DFT results

[PET-OMat-S (machine-learned potential)] Ca2Mg2Ag3Au5In4 [Cm, No. 8] (remark: doubtful): energy of mixing from CaMgAu4In2 and CaMgAg4In2 in the R-3m structure = -19.11 meV/atom